Computed values

| compound | symmetry | system | expt. | functional | remark | result |
|---|---|---|---|---|---|---|
| cubic Sc4Tc3Ni | Im-3m, no. 229 | - | - | PBEsol | - | ω_log 12.3 meV; intrinsic London penetration depth 45 nm; ξ_0 (clean limit) 29 nm; relative spread of the superconducting gap Δ_k across the Fermi surface 48 %; λ⟨ω²⟩ 236 meV² |
| wurtzite LiF | P6_3mc, no. 186 | - | LiF (NaCl structure, Fm-3m): band gap = 13.6 eV | DD-r2SCANH | - | calculated band gap 14.42 eV |
| monoclinic Ag3AuGa4Te8 | Pc, no. 7 | - | - | Boltzmann equation in r2SCAN+rVV10 | - | relative coherence contribution to the lattice thermal conductivity at room temperature (BTE, r2SCAN) 37.28 %; r2SCAN Boltzmann-transport lattice thermal conductivity anisotropy (highest/lowest direction) at room temperature 1.23; smallest principal value of the lattice thermal conductivity tensor at room temperature from the Boltzmann transport equation with r²SCAN 0.36 W m⁻¹ K⁻¹; average phonon broadening relative to mode frequency at room temperature from the BTE with the r2SCAN functional 6.18 %; direction-averaged lattice thermal conductivity κ_L at room temperature from dispersion-corrected r2SCAN 0.40 W m⁻¹ K⁻¹ |
| HgAsP | C2221 | - | - | r2SCAN+rVV10 | - | volumetric mass density 7.15 g/cc; energy above the convex hull of competing phases 27 meV per atom; energy of cohesion 2.42 eV/atom |
| trigonal PtB | P-3m1, no. 164 | - | - | r²SCAN | - | G 69 GPa; Young's modulus (Y) 186 GPa |
| monoclinic Ag2SiO3 | P2_1/c, no. 14 | - | - | r²SCAN | - | lattice thermal conductivity along the a axis at room temperature from the Boltzmann transport equation with r2SCAN 1.14 W m⁻¹ K⁻¹; BTE-calculated b-direction phonon thermal conductivity κ_ph at room temperature in r2SCAN 0.74 W m⁻¹ K⁻¹; lattice contribution to the c-axis thermal conductivity at room temperature from Boltzmann transport theory at the r2SCAN level 1.17 W m⁻¹ K⁻¹; phonon mean-free-path at a normalised accumulated thermal conductivity of 0.5 at room temperature (Peierls–Boltzmann equation, r²SCAN) 7.9 nm; directionally averaged lattice thermal conductivity κ_l at room temperature for a monoisotopic composition (Peierls–Boltzmann equation, r2SCAN) 1.02 W m⁻¹ K⁻¹; Γ_4ph/Γ_total of heat-carrying phonons at room temperature (r2SCAN, BTE) 14.4 % |
| Ir5Si3 | P4/nmm | - | - | r²SCAN | - | ΔH_f -0.60 eV/atom |
| hexagonal FeF3 | P6_322, no. 182 | start: r²SCAN | - | DFT (r2SCAN) | - | band gap of the r2SCAN starting point for G0W0 2.84 eV |
| ZnSi2Se | R3m | (0001) surface | - | r²SCAN | may be polar | surface formation energy 0.88 J/m2 |
| TlNbSe3 | P21/c | (011) surface | - | r2SCAN+rVV10 | - | surface formation energy 0.35 J/m2 |
| trigonal Li2Ni3Co3TiO9 | P31m, no. 157 | - | - | r²SCAN | - | B_0 178 GPa |
| tetragonal Ra2ZrO4 | I4/mmm, no. 139 | - | - | HSE06 | - | calculated minimum direct band gap 4.76 eV; volumetric mass density 8.14 g/cc; energy above the convex hull of competing phases -14 meV per atom |
| monoclinic ZrCo3Ge2 | C2/m, no. 12 | - | - | r²SCAN | - | net spin moment 0.00 μB per atom |
| Be2Ga2O5 | Ima2 | - | - | r²SCAN | without LO-TO splitting | highest optical phonon frequency at Γ 874 1/cm |
| tetragonal Sr3WO6 | P4_3, no. 78 | - | - | r2SCAN+U | - | B_0 105 GPa |
| tetragonal Ca2Y | I4/mmm, no. 139 | - | - | PBEsol | - | volumetric mass density 2.55 g/cc; energy above the convex hull of competing phases 111 meV per atom; DOS at the Fermi level 1.60 per eV per atom |
| CsMgF3 | Pm-3m | - | - | r2SCAN, Reuss's bound at 300 K | - | bulk modulus (Reuss bound) at room temperature calculated with r²SCAN 66.1 GPa |
| Ge3SiO8 | Immm | (100) surface | - | r²SCAN | - | surface formation energy 1.19 J/m2 |
| monoclinic In3S4 | C2/m, no. 12 | spin-orbit: if heavy | - | isotropic Eliashberg theory in r2SCAN | - | isotropic Eliashberg T_c 3.0 K |
| tetragonal Ta3O2 | P4/mmm, no. 123 | - | - | r²SCAN | - | ΔH_f -1.48 eV/atom |
| rhombohedral LaHBr2 | R3m, no. 160 | - | - | HSE06 | - | calculated minimum direct band gap 4.94 eV |
| tetragonal LiBe2InTe4 | I-42m, no. 121 | wavelength: 470, thickness: 400, diameter: 20, bias: 0.8, gap: HSE06, bands: semilocal | - | HSE06, with r2SCAN's spin-orbit correction | - | calculated bandgap of the photodiode absorber 1.80 eV |
| triclinic Sc11Nb3O24 | P1, no. 1 | - | - | HSE06 | - | calculated band gap 4.80 eV |
| cubic LuOF | F-43m, no. 216 | - | - | r²SCAN | - | V/N 12.3 Å³/atom |